| Crystal | Space group | Method | Remark | Bulk modulus [GPa] | measured |
|---|---|---|---|---|---|
| hexagonal Mg₄AsCl₅ | P6̄2m | DFT-PBEsol | - | 34 | - |
| monoclinic TiSiO₄ (titanium orthosilicate) | P2/c | DFT-PBEsol | - | 206 | - |
| tetragonal NiPdPtCo | P4mm | PET-OMat-S (machine-learned potential) | - | 170 | - |
| orthorhombic IrCoSi₂ | Pmn2₁ | MACE-MPA-0 (machine-learned potential) | doubtful: it relaxed to a cell whose proportions differ from the given one's by over 8% | 188 | - |
| trigonal Sc₂Ge₂Se₅ | P3̄m1 | rVV10 | - | 42 | - |
| Al5InAs3P3 | P1 | GFN1-xTB (tight binding) | - | 64 | - |
| face-centered cubic platinum | - | DFT (LDA) | - | 312 | bulk modulus 276 GPa (fcc) |
| monoclinic ZnPdMg₄ | C2/m | PET-OMat-S (machine-learned potential) | - | 50 | - |